crystal & space group & theory & nearest neighbours (Ca–H) [Å] & nearest neighbours (Cs–H) [Å] \\
\hline
tetragonal Cs$_{4}$Ca$_{3}$H$_{10}$ & I4/mmm & DFT (r2SCAN) & 2.29 & 3.16 \\